Relaxed structures from a DFT study of Mo on Si's site at the C core of the basal 90° Shockley partial in SiC (P63mc)

They can include metastable forms and reference structures, such as a clean host or a free molecule. Learned potentials proposed many of the starting structures, and made any amorphous part.

The defect in the dipole's cell (C448MoSi447), relaxed in r2SCAN:
896
Lattice="19.5304 -20.1947 -1.4829 17.7455 20.1947 1.5496 0 0 12.3107" pbc="T T T"
C 7.037 -2.946 -0.05
Si 5.345 -2.245 -0.072
C 19.101 -17.971 -0.024
Si 20.899 -17.346 -0.019
C 20.983 -15.452 0.001
C 15.688 -15.426 -0.01
Si 17.462 -14.803 -0.002
Si 22.775 -14.827 0.008
C 17.499 -12.909 0.017
C 22.815 -12.921 0.028
Si 15.737 -12.278 0.016
Si 21.041 -12.287 0.026
Si 26.387 -12.311 0.047
C 10.429 -10.416 0.024
C 15.737 -10.399 0.032
C 21.053 -10.391 0.041
Si 13.964 -9.783 0.031
Si 19.273 -9.761 0.04
C 8.65 -7.949 0.011
C 13.944 -7.905 0.047
Si 10.423 -7.357 0.037
C 31.812 -5.316 0.03
Si 6.948 -4.831 -0.015
Si 28.179 -4.574 0.036
C 33.734 -2.812 0
C 28.169 -2.601 0.002
Si 31.967 -2.15 -0.019
C 26.399 -10.394 0.052
Si 24.619 -9.746 0.05
C 19.252 -7.865 0.056
C 24.616 -7.829 0.064
C 29.973 -7.823 0.051
Si 15.7 -7.264 0.054
Si 21.023 -7.231 0.063
Si 26.399 -7.176 0.066
C 10.42 -5.505 0.055
C 15.651 -5.383 0.074
C 20.97 -5.34 0.082
C 26.384 -5.255 0.079
Si 12.162 -4.843 0.066
Si 17.397 -4.731 0.081
Si 22.739 -4.693 0.091
C 12.133 -2.974 0.09
C 17.286 -2.839 0.101
C 22.623 -2.799 0.12
Si 10.377 -2.481 0.068
Si 15.492 -2.227 0.107
Si 20.796 -2.188 0.111
Si 26.225 -2.075 0.13
C 10.358 -0.642 0.087
C 15.273 -0.34 0.126
C 20.579 -0.304 0.129
Si 18.773 0.321 0.116
Si 13.437 0.256 0.164
Si 24.047 0.37 0.19
C 25.841 -0.22 0.298
C 29.621 -0.195 1.304
C 8.14 -0.481 1.419
C 2.918 -0.318 1.434
Si 4.743 0.291 1.408
Si 31.41 0.386 1.429
Si 18.243 -17.334 1.517
C 23.655 -15.47 1.545
C 18.328 -15.442 1.535
Si 14.832 -14.778 1.532
Si 20.109 -14.813 1.542
Si 7.771 -7.342 1.544
C 7.787 -5.482 1.532
C 4.437 -2.872 1.472
C 30.998 -2.759 1.533
Si 7.885 -2.338 1.503
Si 2.711 -2.213 1.47
Si 34.668 -2.185 1.533
Si 29.209 -2.05 1.501
C 34.877 -0.292 1.496
Si 36.68 0.332 1.512
C 4.935 2.183 1.455
C 31.585 2.274 1.502
Si 6.773 2.768 1.466
Si 33.359 2.881 1.518
Si 28.166 3.02 1.526
C 6.818 4.679 1.503
C 28.178 4.868 1.541
Si 8.62 5.296 1.548
Si 29.948 5.45 1.541
C 8.635 7.225 1.549
C 12.206 9.78 1.548
Si 10.429 10.441 1.542
C 15.8 12.31 1.532
C 21.104 12.288 1.541
Si 17.585 12.932 1.532
Si 22.877 12.895 1.543
Si 12.242 12.976 1.529
C 17.645 14.825 1.514
C 22.919 14.775 1.526
Si 14.099 15.486 1.508
Si 19.436 15.453 1.513
C 19.554 17.349 1.487
Si 17.81 17.996 1.483
C 14.857 -12.896 1.551
C 20.151 -12.914 1.561
C 25.487 -12.942 1.58
Si 13.091 -12.274 1.552
Si 18.383 -12.284 1.559
Si 23.711 -12.293 1.572
C 13.088 -10.408 1.567
C 18.389 -10.396 1.575
C 23.725 -10.388 1.585
Si 11.313 -9.808 1.565
Si 16.614 -9.768 1.575
Si 21.942 -9.754 1.584
Si 27.291 -9.744 1.594
C 11.303 -7.946 1.576
C 16.59 -7.879 1.591
C 21.929 -7.851 1.599
C 27.296 -7.817 1.601
Si 13.057 -7.304 1.59
Si 18.354 -7.245 1.598
Si 23.707 -7.209 1.605
Si 29.08 -7.169 1.589
C 13.024 -5.433 1.613
C 18.298 -5.357 1.617
C 23.667 -5.31 1.624
C 29.093 -5.234 1.577
Si 9.546 -4.894 1.591
Si 14.759 -4.761 1.617
Si 20.056 -4.715 1.625
Si 30.924 -4.659 1.565
Si 25.446 -4.645 1.629
C 9.571 -3.037 1.625
C 14.661 -2.876 1.641
C 19.937 -2.822 1.647
Si 18.129 -2.203 1.643
C 10.441 2.198 1.579
C 15.937 2.198 1.63
C 21.249 2.229 1.638
C 26.43 2.39 1.636
Si 12.309 2.767 1.613
Si 17.7 2.835 1.626
Si 22.987 2.877 1.64
C 12.23 4.671 1.586
C 17.614 4.724 1.602
C 22.921 4.761 1.608
Si 14.02 5.33 1.591
Si 19.379 5.364 1.602
Si 24.663 5.431 1.595
C 13.99 7.239 1.572
C 19.339 7.258 1.581
C 24.643 7.301 1.578
C 29.954 7.319 1.56
Si 12.204 7.867 1.563
Si 17.558 7.879 1.575
Si 22.869 7.895 1.58
Si 28.18 7.921 1.563
C 17.551 9.771 1.557
C 22.857 9.768 1.566
Si 15.777 10.408 1.55
Si 21.091 10.4 1.559
Si 26.398 10.381 1.568
C 25.352 -2.745 1.666
Si 12.876 -2.277 1.654
Si 23.488 -2.156 1.664
C 12.572 -0.431 1.709
C 17.923 -0.318 1.655
C 23.22 -0.279 1.715
Mo 10.27 0.207 1.696
Si 16.106 0.303 1.662
Si 21.42 0.338 1.673
Si 26.624 0.544 1.88
Si 28.832 0.548 2.807
Si 7.328 0.209 2.912
C 6.999 -2.987 3.024
Si 5.314 -2.258 3.015
C 5.512 -0.358 2.966
C 32.236 -0.263 2.982
Si 2.062 0.319 2.983
Si 34.034 0.348 3.03
C 7.639 2.114 3.025
C 2.236 2.212 3.001
C 29.008 2.394 3.043
Si 4.049 2.826 3.002
Si 30.766 2.943 3.048
Si 5.926 5.336 3.045
Si 16.778 15.465 3.049
C 16.894 17.363 3.026
C 19.1 -17.971 3.055
Si 20.897 -17.346 3.061
C 20.982 -15.452 3.079
C 15.688 -15.426 3.068
Si 17.462 -14.803 3.076
Si 22.774 -14.826 3.087
C 17.499 -12.91 3.094
C 22.814 -12.92 3.107
Si 15.736 -12.278 3.094
Si 21.041 -12.287 3.104
Si 26.386 -12.31 3.126
C 10.428 -10.416 3.101
C 15.737 -10.4 3.11
C 21.052 -10.391 3.119
C 26.398 -10.393 3.13
Si 13.964 -9.782 3.109
Si 19.273 -9.761 3.118
Si 24.618 -9.746 3.128
C 8.648 -7.95 3.087
C 13.944 -7.905 3.126
C 19.252 -7.865 3.134
C 24.616 -7.829 3.141
C 29.973 -7.823 3.129
Si 10.419 -7.352 3.111
Si 15.699 -7.263 3.133
Si 21.023 -7.231 3.141
Si 26.399 -7.176 3.143
C 10.408 -5.499 3.13
C 31.813 -5.316 3.107
Si 6.931 -4.852 3.06
Si 28.18 -4.574 3.114
C 33.735 -2.811 3.077
C 28.17 -2.601 3.079
Si 31.967 -2.15 3.059
C 34.204 2.238 3.055
C 9.514 4.64 3.111
C 14.93 4.704 3.135
C 20.276 4.737 3.145
C 25.545 4.832 3.135
C 30.812 4.816 3.075
Si 11.316 5.297 3.121
Si 16.707 5.35 3.136
Si 22.03 5.382 3.142
Si 27.3 5.466 3.091
C 11.308 7.221 3.102
C 16.67 7.25 3.116
C 21.996 7.268 3.121
C 27.295 7.326 3.1
Si 9.529 7.869 3.09
Si 14.884 7.872 3.109
Si 20.22 7.884 3.117
Si 25.52 7.913 3.113
C 9.536 9.791 3.081
C 14.882 9.772 3.091
C 20.208 9.768 3.099
C 25.512 9.774 3.108
Si 13.105 10.418 3.085
Si 18.439 10.404 3.093
Si 23.74 10.389 3.102
C 13.127 12.329 3.07
C 18.458 12.3 3.074
C 23.743 12.265 3.086
Si 14.92 12.945 3.068
Si 20.235 12.92 3.075
C 14.976 14.841 3.05
C 20.29 14.809 3.056
Si 22.072 15.426 3.056
C 15.648 -5.381 3.154
C 20.97 -5.34 3.159
C 26.384 -5.255 3.157
Si 12.136 -4.818 3.152
Si 17.394 -4.729 3.159
Si 22.739 -4.693 3.169
C 12.072 -2.933 3.192
C 17.278 -2.837 3.179
C 22.623 -2.799 3.197
Si 10.304 -2.397 3.231
Si 15.479 -2.221 3.181
Si 20.795 -2.187 3.188
Si 26.226 -2.075 3.208
C 15.24 -0.335 3.201
C 20.579 -0.304 3.206
Si 13.374 0.256 3.222
Si 18.771 0.321 3.191
C 13.226 2.16 3.165
C 18.606 2.214 3.169
C 23.867 2.26 3.186
Si 9.495 2.715 3.153
Si 15.01 2.808 3.16
Si 20.357 2.851 3.17
Si 25.57 2.971 3.173
Si 24.049 0.37 3.267
C 25.842 -0.22 3.375
C 9.727 -0.607 3.611
C 8.213 -0.584 4.292
C 29.621 -0.195 4.382
C 2.892 -0.319 4.531
Si 4.699 0.295 4.511
Si 31.411 0.386 4.506
C 4.916 2.188 4.545
C 17.998 19.891 4.536
Si 18.243 -17.334 4.596
C 23.651 -15.467 4.626
C 18.327 -15.442 4.613
Si 14.832 -14.778 4.609
Si 20.109 -14.813 4.62
C 14.857 -12.896 4.629
C 20.151 -12.914 4.638
Si 13.091 -12.274 4.629
Si 18.383 -12.284 4.637
C 13.088 -10.408 4.644
Si 11.313 -9.807 4.641
C 11.302 -7.944 4.649
Si 7.765 -7.353 4.622
C 7.774 -5.5 4.611
Si 30.925 -4.659 4.643
C 4.423 -2.882 4.558
C 30.999 -2.758 4.611
Si 7.855 -2.411 4.564
Si 2.701 -2.216 4.555
Si 34.668 -2.186 4.611
Si 29.209 -2.05 4.579
C 34.876 -0.292 4.575
Si 36.679 0.332 4.593
C 31.585 2.274 4.579
Si 6.752 2.781 4.559
Si 33.359 2.881 4.595
Si 28.166 3.02 4.603
C 6.809 4.687 4.589
C 28.178 4.868 4.619
Si 8.616 5.298 4.639
Si 29.948 5.45 4.618
C 8.633 7.226 4.63
C 13.99 7.239 4.649
C 29.954 7.319 4.637
Si 12.203 7.865 4.64
Si 28.18 7.921 4.64
C 12.206 9.779 4.625
C 17.55 9.77 4.634
C 22.857 9.767 4.642
Si 10.43 10.441 4.619
Si 15.777 10.408 4.627
Si 21.089 10.397 4.636
Si 26.398 10.381 4.645
C 15.8 12.31 4.609
C 21.099 12.283 4.618
Si 17.585 12.932 4.609
Si 22.871 12.888 4.621
Si 12.242 12.976 4.606
C 17.644 14.824 4.591
C 22.906 14.763 4.603
Si 14.099 15.486 4.585
Si 19.434 15.452 4.591
C 19.551 17.349 4.565
Si 17.808 17.995 4.561
C 25.485 -12.94 4.66
Si 23.71 -12.292 4.651
C 18.389 -10.396 4.653
C 23.725 -10.387 4.663
Si 16.614 -9.767 4.652
Si 21.942 -9.754 4.662
Si 27.291 -9.744 4.672
C 16.591 -7.879 4.668
C 21.929 -7.851 4.677
C 27.296 -7.816 4.679
Si 13.055 -7.3 4.664
Si 18.354 -7.244 4.675
Si 23.707 -7.208 4.683
Si 29.08 -7.168 4.667
C 13.019 -5.426 4.686
C 18.298 -5.357 4.693
C 23.667 -5.31 4.701
C 29.093 -5.234 4.655
Si 9.537 -4.924 4.678
Si 14.753 -4.754 4.693
Si 20.056 -4.714 4.701
Si 25.446 -4.644 4.706
C 9.537 -3.099 4.74
C 14.648 -2.861 4.719
C 19.937 -2.821 4.723
C 25.353 -2.745 4.743
Si 12.859 -2.263 4.735
Si 18.127 -2.202 4.717
Si 23.489 -2.156 4.741
C 17.919 -0.317 4.728
Si 16.099 0.306 4.728
Si 21.422 0.338 4.748
C 10.495 2.093 4.702
C 15.934 2.2 4.703
C 21.25 2.23 4.714
C 26.43 2.39 4.714
Si 12.295 2.767 4.697
Si 17.699 2.835 4.701
Si 22.988 2.877 4.717
C 12.232 4.672 4.666
C 17.614 4.725 4.679
C 22.921 4.761 4.685
Si 14.018 5.33 4.668
Si 19.379 5.365 4.679
Si 24.664 5.431 4.672
C 19.339 7.258 4.658
C 24.643 7.301 4.655
Si 17.558 7.879 4.652
Si 22.869 7.895 4.656
C 12.546 -0.382 4.803
C 23.222 -0.278 4.792
Si 10.67 0.186 4.94
Si 26.624 0.544 4.958
Si 7.459 0.195 5.887
Si 28.832 0.548 5.885
C 5.591 -0.362 6.005
C 19.098 -17.97 6.135
Si 20.895 -17.344 6.141
C 15.688 -15.426 6.145
Si 6.929 -4.862 6.141
C 6.994 -2.994 6.11
Si 5.32 -2.257 6.087
Si 31.967 -2.15 6.137
C 32.236 -0.263 6.06
Si 2.053 0.321 6.072
Si 34.034 0.348 6.109
C 7.672 2.104 6.073
C 2.231 2.214 6.084
C 34.204 2.238 6.133
C 29.008 2.394 6.121
Si 4.043 2.83 6.086
Si 30.766 2.942 6.125
Si 5.923 5.34 6.127
C 13.127 12.33 6.147
Si 14.92 12.945 6.145
C 14.975 14.841 6.128
C 20.286 14.805 6.135
Si 22.066 15.418 6.137
Si 16.778 15.465 6.127
C 16.893 17.363 6.105
C 20.98 -15.45 6.158
Si 17.462 -14.803 6.154
Si 22.772 -14.824 6.166
C 17.499 -12.909 6.172
C 22.813 -12.919 6.185
Si 15.736 -12.278 6.171
Si 21.04 -12.286 6.182
Si 26.387 -12.309 6.203
C 10.429 -10.417 6.178
C 15.737 -10.399 6.187
C 21.052 -10.391 6.197
C 26.399 -10.392 6.208
Si 13.964 -9.782 6.185
Si 19.273 -9.761 6.195
Si 24.619 -9.745 6.206
C 8.648 -7.954 6.166
C 13.943 -7.904 6.2
C 19.253 -7.865 6.211
C 24.616 -7.829 6.219
C 29.973 -7.822 6.206
Si 10.422 -7.361 6.191
Si 15.699 -7.261 6.208
Si 21.024 -7.231 6.218
Si 26.399 -7.175 6.221
C 10.414 -5.514 6.212
C 15.648 -5.378 6.227
C 20.971 -5.34 6.236
C 26.384 -5.255 6.234
C 31.813 -5.316 6.185
Si 12.139 -4.822 6.228
Si 17.395 -4.729 6.234
Si 22.74 -4.693 6.246
Si 28.18 -4.574 6.191
C 33.735 -2.811 6.156
C 28.17 -2.601 6.157
C 13.243 2.171 6.244
C 18.607 2.215 6.243
Si 9.534 2.694 6.207
Si 15.02 2.817 6.237
Si 20.358 2.852 6.247
C 9.523 4.63 6.187
C 14.935 4.71 6.212
C 20.276 4.738 6.222
C 25.545 4.832 6.212
C 30.812 4.815 6.152
Si 11.318 5.298 6.197
Si 16.71 5.353 6.213
Si 22.031 5.382 6.219
Si 27.3 5.466 6.169
C 11.309 7.222 6.181
C 16.671 7.252 6.194
C 21.996 7.268 6.199
C 27.295 7.326 6.177
Si 9.53 7.871 6.168
Si 14.885 7.873 6.186
Si 20.22 7.883 6.194
Si 25.52 7.913 6.19
C 9.537 9.793 6.159
C 14.882 9.773 6.168
C 20.207 9.767 6.177
C 25.511 9.773 6.185
Si 13.105 10.418 6.162
Si 18.438 10.403 6.17
Si 23.737 10.385 6.179
C 18.457 12.299 6.152
C 23.738 12.257 6.164
Si 20.233 12.917 6.153
C 12.079 -2.936 6.267
C 17.281 -2.836 6.254
C 22.624 -2.799 6.274
Si 10.311 -2.409 6.295
Si 15.484 -2.221 6.255
Si 20.797 -2.187 6.263
Si 26.226 -2.075 6.285
C 15.254 -0.335 6.275
C 20.582 -0.304 6.28
Si 13.421 0.276 6.306
Si 18.777 0.322 6.262
Si 24.048 0.37 6.345
C 23.867 2.26 6.263
Si 25.57 2.97 6.251
C 25.842 -0.22 6.453
C 9.88 -0.576 6.599
C 8.3 -0.56 7.308
C 29.62 -0.195 7.46
C 4.432 -2.876 7.636
Si 7.889 -2.395 7.62
Si 2.709 -2.214 7.632
C 2.925 -0.318 7.6
Si 4.755 0.292 7.567
Si 31.41 0.386 7.584
C 4.933 2.185 7.614
Si 6.774 2.768 7.619
C 19.548 17.347 7.649
Si 17.805 17.995 7.643
C 17.993 19.891 7.621
Si 18.241 -17.333 7.674
C 23.654 -15.47 7.701
C 18.326 -15.441 7.691
Si 14.832 -14.778 7.687
Si 20.108 -14.811 7.698
C 14.857 -12.896 7.707
C 20.15 -12.913 7.717
C 25.486 -12.942 7.736
Si 13.092 -12.275 7.706
Si 18.383 -12.284 7.715
Si 23.711 -12.293 7.728
C 13.089 -10.41 7.721
C 18.389 -10.395 7.73
C 23.725 -10.387 7.741
Si 11.315 -9.811 7.719
Si 16.614 -9.767 7.729
Si 21.942 -9.754 7.739
Si 27.291 -9.742 7.749
C 11.306 -7.952 7.728
C 16.591 -7.878 7.744
Si 7.768 -7.353 7.701
Si 13.057 -7.303 7.74
Si 29.08 -7.168 7.744
C 7.781 -5.498 7.689
C 29.093 -5.234 7.732
Si 30.924 -4.659 7.721
C 30.998 -2.758 7.689
Si 34.667 -2.186 7.69
Si 29.208 -2.05 7.657
C 34.875 -0.292 7.655
Si 36.677 0.333 7.674
C 31.585 2.274 7.657
Si 33.359 2.881 7.673
Si 28.165 3.02 7.681
C 6.817 4.679 7.661
C 12.239 4.676 7.743
C 28.178 4.868 7.697
Si 8.623 5.294 7.709
Si 14.023 5.334 7.745
Si 29.948 5.449 7.696
C 8.634 7.226 7.705
C 13.993 7.242 7.727
C 19.34 7.258 7.736
C 24.643 7.301 7.733
C 29.954 7.318 7.715
Si 12.205 7.868 7.717
Si 17.56 7.88 7.73
Si 22.869 7.894 7.735
Si 28.18 7.92 7.717
C 12.207 9.781 7.702
C 17.551 9.771 7.712
C 22.856 9.766 7.721
Si 10.43 10.443 7.696
Si 15.777 10.408 7.705
Si 21.088 10.396 7.714
Si 26.397 10.379 7.723
C 15.8 12.31 7.687
C 21.098 12.281 7.696
Si 17.584 12.931 7.688
Si 22.869 12.884 7.699
Si 12.242 12.977 7.684
C 17.643 14.824 7.67
C 22.903 14.758 7.683
Si 14.099 15.486 7.664
Si 19.433 15.451 7.67
C 21.929 -7.85 7.755
C 27.296 -7.815 7.756
Si 18.354 -7.245 7.751
Si 23.707 -7.208 7.761
C 13.025 -5.43 7.76
C 18.3 -5.358 7.769
C 23.667 -5.31 7.779
Si 9.545 -4.924 7.751
Si 14.758 -4.756 7.769
Si 20.058 -4.715 7.778
Si 25.446 -4.644 7.784
C 9.559 -3.094 7.808
C 14.66 -2.863 7.793
C 19.941 -2.822 7.799
C 25.353 -2.745 7.821
Si 12.877 -2.263 7.807
Si 18.135 -2.203 7.791
Si 23.489 -2.156 7.818
C 17.936 -0.317 7.799
Si 16.129 0.309 7.797
Si 21.421 0.338 7.826
C 10.515 2.089 7.777
C 15.945 2.203 7.778
C 21.249 2.229 7.792
C 26.43 2.39 7.792
Si 12.311 2.773 7.774
Si 17.706 2.838 7.778
Si 22.987 2.877 7.795
C 17.617 4.727 7.756
C 22.921 4.761 7.763
Si 19.381 5.366 7.756
Si 24.664 5.431 7.75
C 12.595 -0.375 7.877
C 23.22 -0.279 7.869
Si 10.717 0.188 8.006
Si 26.623 0.544 8.036
Si 7.518 0.207 8.968
Si 28.831 0.548 8.963
C 5.636 -0.357 9.076
C 32.234 -0.263 9.138
Si 2.073 0.321 9.143
C 7.694 2.109 9.146
C 19.101 -17.97 9.21
Si 20.899 -17.345 9.215
C 20.982 -15.45 9.234
C 15.688 -15.426 9.223
Si 17.461 -14.802 9.232
Si 22.774 -14.826 9.242
Si 15.737 -12.279 9.249
C 8.649 -7.953 9.245
Si 6.939 -4.849 9.215
C 7.02 -2.972 9.178
C 33.734 -2.812 9.234
C 28.169 -2.601 9.235
Si 5.339 -2.251 9.159
Si 31.966 -2.15 9.215
Si 34.032 0.349 9.187
C 2.238 2.214 9.158
C 34.203 2.239 9.211
C 29.007 2.394 9.199
Si 4.053 2.827 9.157
Si 30.766 2.942 9.203
C 30.812 4.815 9.23
Si 5.927 5.335 9.199
Si 27.3 5.466 9.246
Si 9.53 7.874 9.242
C 9.537 9.795 9.235
C 14.883 9.774 9.246
Si 13.106 10.419 9.239
Si 18.438 10.404 9.249
C 13.127 12.33 9.225
C 18.457 12.299 9.23
C 23.739 12.258 9.242
Si 14.92 12.945 9.223
Si 20.234 12.918 9.231
C 14.975 14.841 9.206
C 20.288 14.807 9.214
Si 22.069 15.422 9.214
Si 16.778 15.465 9.206
C 16.892 17.362 9.185
C 17.499 -12.909 9.25
C 22.814 -12.92 9.262
Si 21.041 -12.286 9.259
Si 26.386 -12.307 9.279
C 10.429 -10.417 9.256
C 15.738 -10.4 9.264
C 21.052 -10.391 9.274
C 26.398 -10.391 9.285
Si 13.965 -9.784 9.263
Si 19.273 -9.761 9.273
Si 24.618 -9.745 9.283
C 13.946 -7.907 9.276
C 19.252 -7.865 9.289
C 24.616 -7.829 9.297
C 29.973 -7.822 9.284
Si 10.425 -7.366 9.266
Si 15.7 -7.264 9.285
Si 21.023 -7.231 9.296
Si 26.399 -7.175 9.299
C 10.421 -5.52 9.282
C 15.653 -5.381 9.303
C 20.971 -5.34 9.314
C 26.384 -5.255 9.312
C 31.812 -5.316 9.263
Si 12.148 -4.829 9.302
Si 17.4 -4.731 9.311
Si 22.739 -4.693 9.324
Si 28.18 -4.574 9.269
C 12.1 -2.944 9.336
C 17.293 -2.839 9.329
Si 15.504 -2.223 9.328
Si 20.797 -2.188 9.342
C 15.304 -0.336 9.338
Si 18.775 0.321 9.344
C 13.265 2.176 9.318
C 18.606 2.214 9.323
C 23.866 2.26 9.341
Si 9.555 2.707 9.267
Si 15.033 2.824 9.313
Si 20.358 2.851 9.326
Si 25.569 2.97 9.328
C 9.529 4.638 9.259
C 14.942 4.715 9.289
C 20.276 4.738 9.301
C 25.545 4.832 9.29
Si 11.323 5.306 9.272
Si 16.714 5.356 9.29
Si 22.031 5.382 9.298
C 11.311 7.227 9.258
C 16.674 7.254 9.271
C 21.996 7.268 9.277
C 27.295 7.326 9.255
Si 14.887 7.876 9.263
Si 20.22 7.884 9.273
Si 25.52 7.912 9.268
C 20.207 9.767 9.256
C 25.511 9.772 9.263
Si 23.738 10.385 9.258
C 22.624 -2.799 9.352
Si 10.339 -2.414 9.358
Si 26.225 -2.075 9.363
C 20.58 -0.304 9.36
Si 13.504 0.282 9.356
Si 24.047 0.369 9.423
C 25.841 -0.22 9.531
C 9.942 -0.573 9.634
C 8.368 -0.548 10.409
C 29.62 -0.195 10.538
Si 4.779 0.293 10.642
C 4.444 -2.87 10.709
Si 7.915 -2.381 10.698
Si 2.718 -2.212 10.706
Si 29.208 -2.05 10.735
C 2.941 -0.317 10.674
C 34.877 -0.292 10.73
Si 36.68 0.333 10.747
Si 31.409 0.386 10.662
C 4.941 2.185 10.687
C 31.585 2.274 10.735
Si 6.779 2.765 10.69
C 6.82 4.679 10.734
C 17.645 14.824 10.748
Si 14.099 15.486 10.741
Si 19.436 15.453 10.748
C 19.554 17.35 10.725
Si 17.81 17.996 10.719
C 18.005 19.892 10.695
Si 18.243 -17.333 10.75
C 23.656 -15.471 10.777
C 18.327 -15.442 10.768
Si 14.832 -14.778 10.765
Si 20.109 -14.812 10.775
C 14.857 -12.896 10.784
C 20.151 -12.913 10.794
C 25.488 -12.943 10.812
Si 13.092 -12.274 10.785
Si 18.383 -12.284 10.792
Si 23.711 -12.294 10.805
C 13.089 -10.408 10.799
C 18.389 -10.396 10.808
C 23.725 -10.388 10.818
Si 11.314 -9.809 10.798
Si 16.615 -9.768 10.807
Si 21.942 -9.754 10.817
Si 27.291 -9.743 10.827
C 11.305 -7.948 10.808
C 16.591 -7.879 10.823
C 21.929 -7.851 10.832
C 27.296 -7.816 10.834
Si 7.766 -7.35 10.778
Si 13.06 -7.308 10.816
Si 18.354 -7.245 10.83
Si 23.707 -7.208 10.838
Si 29.08 -7.168 10.822
C 7.78 -5.494 10.766
C 13.033 -5.439 10.833
C 18.299 -5.358 10.849
C 29.093 -5.234 10.81
Si 9.548 -4.938 10.817
Si 14.766 -4.761 10.845
Si 30.924 -4.659 10.799
C 30.998 -2.758 10.766
Si 34.668 -2.185 10.767
C 10.545 2.109 10.829
Si 12.33 2.793 10.845
Si 33.358 2.881 10.751
Si 28.165 3.02 10.759
C 12.247 4.687 10.818
C 17.616 4.726 10.835
C 22.921 4.761 10.841
C 28.178 4.868 10.774
Si 8.62 5.308 10.774
Si 14.029 5.34 10.823
Si 19.38 5.365 10.835
Si 24.663 5.431 10.828
Si 29.948 5.449 10.774
C 8.633 7.233 10.778
C 13.995 7.245 10.804
C 19.34 7.258 10.815
C 24.643 7.301 10.811
C 29.954 7.318 10.793
Si 12.206 7.87 10.795
Si 17.56 7.88 10.809
Si 22.869 7.894 10.813
Si 28.18 7.92 10.796
C 12.207 9.782 10.78
C 17.551 9.772 10.791
C 22.857 9.766 10.799
Si 10.43 10.443 10.774
Si 15.777 10.409 10.783
Si 21.09 10.398 10.792
Si 26.398 10.379 10.801
C 15.8 12.31 10.766
C 21.101 12.285 10.774
Si 17.585 12.932 10.766
Si 22.873 12.889 10.776
Si 12.242 12.976 10.762
C 22.912 14.767 10.759
C 23.666 -5.31 10.857
Si 20.057 -4.715 10.857
Si 25.446 -4.644 10.862
C 9.569 -3.118 10.853
C 14.681 -2.87 10.865
C 19.94 -2.822 10.879
C 25.352 -2.745 10.899
Si 12.909 -2.275 10.87
Si 18.133 -2.204 10.874
Si 23.488 -2.156 10.897
C 12.71 -0.378 10.891
C 17.931 -0.319 10.885
C 23.22 -0.279 10.948
Si 10.923 0.231 10.924
Si 16.12 0.305 10.889
Si 21.42 0.338 10.906
C 15.941 2.2 10.862
C 21.249 2.229 10.871
C 26.43 2.389 10.87
Si 17.704 2.836 10.859
Si 22.987 2.877 10.874
Si 26.623 0.545 11.113
Si 28.831 0.548 12.041
Si 7.559 0.206 12.115
C 5.643 -0.354 12.164
C 32.236 -0.263 12.215
Si 2.069 0.321 12.212
C 7.695 2.118 12.222
C 2.239 2.214 12.232
Si 4.055 2.826 12.231
Si 34.033 0.349 12.263
C 34.204 2.239 12.288
C 29.007 2.394 12.276
Si 9.53 2.741 12.297
Si 30.766 2.943 12.281
C 9.523 4.658 12.318
C 30.811 4.815 12.308
Si 5.929 5.334 12.274
Si 11.322 5.308 12.346
Si 27.3 5.466 12.324
C 11.311 7.227 12.334
C 16.671 7.251 12.349
C 27.295 7.326 12.333
Si 9.53 7.872 12.321
Si 14.886 7.875 12.342
Si 25.52 7.913 12.346
C 9.537 9.793 12.314
C 14.882 9.774 12.325
C 20.208 9.769 12.334
C 25.511 9.773 12.342
Si 13.105 10.419 12.318
Si 18.439 10.404 12.327
Si 23.738 10.387 12.335
C 13.127 12.33 12.303
C 18.459 12.3 12.308
C 23.74 12.26 12.32
Si 14.92 12.945 12.301
Si 20.237 12.921 12.309
C 14.976 14.841 12.284
C 20.293 14.809 12.291
Si 22.075 15.427 12.291
Si 16.778 15.465 12.283
C 16.893 17.363 12.261
C 13.242 2.162 12.403
C 18.606 2.214 12.403
C 23.867 2.26 12.419
Si 15.021 2.812 12.397
Si 20.357 2.851 12.404
Si 25.569 2.97 12.406
C 14.935 4.708 12.368
C 20.276 4.737 12.379
C 25.545 4.832 12.368
Si 16.71 5.352 12.369
Si 22.031 5.382 12.376
C 21.996 7.268 12.355
Si 20.22 7.884 12.351
C 18.003 19.892 13.767
